First-principles data

Formula & Symmetry & Case & Method & Remark & (+1/-1) transition level above the valence band [eV] & Shift per unit pressure of the (+1/-1) defect level measured from the valence band edge, E$_{T}$ − E$_{V}$ [meV/GPa] & Pressure derivative of the (+1/-1) level depth below the conduction-band minimum [meV/GPa] \\
\hline
hafnium dioxide & Pca2$_{1}$ & F$_{\mathrm{O}}$-C$_{\mathrm{O}}$, most stable geometry for each charge state & HSE06 hybrid DFT & its two charges lie on unlike sites or axes; not checked against measurements & 2.92 & 0 & 8 \\